Compound	Symmetry	System	Method	Remark	Result
ordered Sc0.5Al0.25Ga0.25N	Pm	-	PET-MAD-S 1.6 (machine-learned potential)	-	volume 12.5 A^3/atom
Cs2NaAgF6	Fm-3m	-	DFT (LDA)	-	heat of formation -2.45 eV atom⁻¹
Ba2UCoS6	Fm-3m	-	DFT (PBEsol)	-	volume 21.8 A^3/atom
VFeGa	I4mm	-	HSEsol	-	volume 11.8 A^3/atom
K2SiBr6	I4/m	-	DFT (r2SCAN)	-	theoretical lowest direct bandgap 2.131 eV
Co3PtNi2	P2/m	-	DFT (PBEsol)	-	cell parameter a 4.373 Å; length of lattice vector b 2.544 Å; unit-cell edge length c 6.126 Å; mass density 11.92 g cm⁻³; avg. NN distance r_NN 2.446 Å; lattice parameter β (conventional cell) 90.76 °
Li8SnGeO8	Amm2	-	LDA+U	-	hole conductivity effective mass (directional harmonic mean) 1.488 mₑ
NiCr2SnO6	R3	ε_biax = -0.75% in the (11-20) plane	DFT (r2SCAN)	-	net magnetization 0.40 μB per atom
In3Al4P4Bi3	R3m	at the lattice parameters of In3Al4P4Sb3	DFT (r2SCAN)	-	DOS within ~0.4 eV of E_F 0.191 states/eV per atom
C12H10CuN12	P-1	ε_biax = +0.75% in the (001) plane	r2SCAN+D3(BJ)	-	highest spin magnetic moment among all atomic sites 0.679 Bohr magnetons; ΔE vs. the undeformed cell 0.103 meV atom⁻¹; mean biaxial stress (tension positive) 0.209 GPa
Mo3ReS6Te2	Cm	-	rev-vdW-DF2	-	DOS within ~0.4 eV of E_F 0.256 states/eV per atom
ordered BeGe0.5Si0.5As2	Fmm2	-	DFT (PBEsol)	-	ΔE relative to the I-4 configuration 3.214 meV atom⁻¹
CrFeSi2	Fm-3m	-	PET-OMat-S (machine-learned potential)	-	longitudinal sound velocity v_l (polycrystalline) 6.474 km s⁻¹; transverse sound velocity v_t of the polycrystalline aggregate 2.897 km s⁻¹; elastic Debye temperature θ_D 434.1 K
Sc3RhNi2Ge3	Amm2	-	DFT (PBEsol)	-	DOS within ~0.2 eV of E_F 0.498 states/eV per atom
Hf3ZrO8	P-42m	-	M06-SX	-	theoretical lowest direct bandgap 6.801 eV
C12H16Cl4N2O6Pt	P-1	-	HSE06+D3(BJ)	without LO-TO splitting	highest Γ-point phonon frequency 3712 cm-1